r2SCAN run on Ni at the Σ19 (331)[1-10] symmetric tilt grain boundary in fcc Cu, substituting for Cu 2.3 Å from the boundary plane, one solute atom per 1.11 nm² (remark: this method missed its lab check) finished: segregation energy from a substitutional site in bulk Cu (negative if bound) = 0.09 eV